First-principles data

CuGaBr$_{4}$ (copper gallium bromide) (space group P$\bar{4}$2c, no. 112) by r2SCAN meta-GGA -> r2SCAN high-frequency relative permittivity 3.89